| formula | space group | theory | result |
|---|---|---|---|
| Ca2CuAl2 | Immm | r²SCAN | imaginary part of the interband dielectric function at 3 eV 6.0; imaginary part of the interband dielectric function at 5 eV 5.3 |
| Ca2 Ni3 Si2 | Pmma | r²SCAN | imaginary part of the interband dielectric function at 0.5 eV 56; imaginary part of the interband dielectric function at 0.75 eV 34; imaginary part of the interband dielectric function at 1 eV 26; imaginary part of the interband dielectric function at 1.25 eV 33; imaginary part of the interband dielectric function at 1.5 eV 24; imaginary part of the interband dielectric function at 2 eV 14 |
| Ca2 P3 Pd6 | P-62m | r²SCAN | imaginary part of the interband dielectric function at 0.5 eV 41; imaginary part of the interband dielectric function at 0.75 eV 34; imaginary part of the interband dielectric function at 1 eV 25; imaginary part of the interband dielectric function at 1.25 eV 30; imaginary part of the interband dielectric function at 1.5 eV 24; imaginary part of the interband dielectric function at 2 eV 17 |
| Mg5ZrAu6 | Immm | r²SCAN | imaginary part of the interband dielectric function at 0.5 eV 120; imaginary part of the interband dielectric function at 0.75 eV 72; imaginary part of the interband dielectric function at 1 eV 56; imaginary part of the interband dielectric function at 1.25 eV 40; imaginary part of the interband dielectric function at 1.5 eV 27; imaginary part of the interband dielectric function at 2 eV 16 |
| Al8 Ge1 | I4/mmm | r²SCAN | imaginary part of the interband dielectric function at 3 eV 7.6; imaginary part of the interband dielectric function at 5 eV 1.5 |
| N1 S1 Se2 Y4 | P2/m | r²SCAN | imaginary part of the interband dielectric function at 0.5 eV 27; imaginary part of the interband dielectric function at 0.75 eV 28; imaginary part of the interband dielectric function at 1 eV 19; imaginary part of the interband dielectric function at 1.25 eV 15; imaginary part of the interband dielectric function at 1.5 eV 13; imaginary part of the interband dielectric function at 2 eV 7.1 |
| Cu11 Ni1 Y1 | C2/m | r²SCAN | imaginary part of the interband dielectric function at 0.5 eV 120; imaginary part of the interband dielectric function at 0.75 eV 80; imaginary part of the interband dielectric function at 1 eV 40; imaginary part of the interband dielectric function at 1.25 eV 26; imaginary part of the interband dielectric function at 1.5 eV 20; imaginary part of the interband dielectric function at 2 eV 16 |
| MgAg8Ga2 | C2/m | r²SCAN | imaginary part of the interband dielectric function at 0.5 eV 99; imaginary part of the interband dielectric function at 0.75 eV 48; imaginary part of the interband dielectric function at 1 eV 29; imaginary part of the interband dielectric function at 1.25 eV 21; imaginary part of the interband dielectric function at 1.5 eV 17; imaginary part of the interband dielectric function at 2 eV 13 |
| In1 Se4 Y5 | I4/m | r2SCAN+rVV10 | imaginary part of the interband dielectric function at 0.5 eV 25; imaginary part of the interband dielectric function at 0.75 eV 17; imaginary part of the interband dielectric function at 1 eV 11; imaginary part of the interband dielectric function at 1.25 eV 11; imaginary part of the interband dielectric function at 1.5 eV 13; imaginary part of the interband dielectric function at 2 eV 9.7 |
| Pd2 Rh3 | R-3m | r²SCAN | imaginary part of the interband dielectric function at 0.5 eV 255; imaginary part of the interband dielectric function at 0.75 eV 127; imaginary part of the interband dielectric function at 1 eV 62; imaginary part of the interband dielectric function at 1.25 eV 46; imaginary part of the interband dielectric function at 1.5 eV 39; imaginary part of the interband dielectric function at 2 eV 24 |
| Al14 V1 | P42/mnm | r²SCAN | imaginary part of the interband dielectric function at 0.5 eV 199; imaginary part of the interband dielectric function at 0.75 eV 133; imaginary part of the interband dielectric function at 1 eV 107; imaginary part of the interband dielectric function at 1.25 eV 83; imaginary part of the interband dielectric function at 1.5 eV 68; imaginary part of the interband dielectric function at 2 eV 48 |
| Sc6As2PS3 | C2/m | r²SCAN | imaginary part of the interband dielectric function at 3 eV 7.3; imaginary part of the interband dielectric function at 5 eV 7.6 |
| Cr3 V5 | P4/mmm | r²SCAN | imaginary part of the interband dielectric function at 3 eV 27; imaginary part of the interband dielectric function at 5 eV 8.6 |
| LaRu2B6 | Immm | r²SCAN | imaginary part of the interband dielectric function at 0.5 eV 44; imaginary part of the interband dielectric function at 0.75 eV 36; imaginary part of the interband dielectric function at 1 eV 34; imaginary part of the interband dielectric function at 1.25 eV 26; imaginary part of the interband dielectric function at 1.5 eV 22; imaginary part of the interband dielectric function at 2 eV 22 |
| Ca2 Cu3 | Cmce | r²SCAN | imaginary part of the interband dielectric function at 0.5 eV 79; imaginary part of the interband dielectric function at 0.75 eV 48; imaginary part of the interband dielectric function at 1 eV 29; imaginary part of the interband dielectric function at 1.25 eV 22; imaginary part of the interband dielectric function at 1.5 eV 15; imaginary part of the interband dielectric function at 2 eV 7.9 |
| Fe4 Ni1 | Fmmm | r²SCAN | imaginary part of the interband dielectric function at 0.5 eV 32; imaginary part of the interband dielectric function at 0.75 eV 23; imaginary part of the interband dielectric function at 1 eV 20; imaginary part of the interband dielectric function at 1.25 eV 18; imaginary part of the interband dielectric function at 1.5 eV 18; imaginary part of the interband dielectric function at 2 eV 18 |